Crystal; Space group; Case; Method; Remark; Result
(101) face of alpha-cristobalite SiO₂ carrying 4.9 hydroxyls per square nanometre as single silanols; -; "In atom (in CH4InO; bonded to O and C, and to 2 O of the surface) of the adsorbed product of the step O-InMe2* + H2O → O-InMe(OH)* + CH4 (earlier: InMe3 binds at O-H and loses Me as CH4), adsorbate coverage of 0.61 per nm²"; r²SCAN ΔSCF on r²SCAN+rVV10 geometries; "not checked against measurements; the product may have lower forms"; "XPS chemical shift of In 3d5/2 referenced to In bound to 3 C in gaseous In(CH3)3 0.59 eV; initial-state part of the In 3d5/2 shift (relative to In bonded to 3 C in gaseous InMe3) 1.01 eV; final-state (screening) part of the In 3d5/2 shift (relative to In bonded to 3 C in gaseous InMe3) -0.42 eV"
Al_5/c-TaN(100) (clean surface, distorted cubic substrate); -; no reaction with the surface; RPBE; "the same calculation in r2SCAN+rVV10 missed its lab check; a larger cell may hold a lower, longer shape; a soft, vacancy-free slab, unlike the real crystal"; energy of the heaped or upright form less the flat-lying form -0.09 eV
amorphous Al2O3 with 7.2 OH per nm²; -; reaction PH3 → PH2* + H*, 1.11 nm² cell, gas at 10 Pa; transition-state theory on optB88-vdW//r²SCAN+rVV10; "r2SCAN+rVV10 missed its lab check on sticking probabilities; includes a surface proton's move; one patch of a glass that a learned potential made; the product can fall back, so it assumes a further step that takes 1 s; the slab has a lower form; with estimated vibrations"; "log10 of the net turnover frequency in s⁻¹ at 150 °C, neglecting competing reactions -26.8; log10 of the net turnover frequency in s⁻¹ at 250 °C, neglecting competing reactions -23.8; log10 of the net turnover frequency in s⁻¹ at 350 °C, neglecting competing reactions -21.7; log10 of the net turnover frequency in s⁻¹ at 450 °C, neglecting competing reactions -20.1"
bond scission of adsorbed Al(CH₃)₂Cl that gives Al(CH₃)₂* and Cl* on nickel (111); -; -; r²SCAN+rVV10//rev-vdW-DF2; "the same calculation in rev-vdW-DF2 missed its lab check; a bond is so stretched that an adsorbate may be little more than its pieces; a pose with a barely broken bond is lower; the path may not begin at the reactant's pose; it probably has a faster way to split"; barrier height from the adsorbed reactant to the transition state 0.00 eV
OH⁻ formation from GeH(OH) by gas-phase DEA with loss of neutral GeH; -; -; ωB97M-V//ωB97X-D3(BJ); not checked against measurements; thermodynamic threshold energy at 0 K 2.54 eV
gas-phase ion-pair formation e⁻ + GaMeI → GaI⁺ + CH3⁻ + e⁻; -; -; ωB97M-V//ωB97X-D3(BJ); not checked against measurements; thermodynamic threshold energy at 0 K 9.93 eV
gaseous S(OH); -; name: hydroxosulfur; ωB97M-V without VV10//ωB97X-D3(BJ); -; magnitude of the dipole moment 1.63 D
monoclinic ZrO2; P21/c; Te on O's site, on the O site with 3 Zr neighbours at a mean 2.09 Å, net spin 0 μB at charge +2 and 1 μB at charge +1, in a metastable form at charge +1; r²SCAN; "it has rearranged away from the named sites; one charge is never the lowest (negative U)"; "mass-weighted atomic displacement between the relaxed +2 and +1 charge states 4.33 amu^½ Å; largest shift in atomic position between the relaxed +2 and +1 charge states 0.38 Å"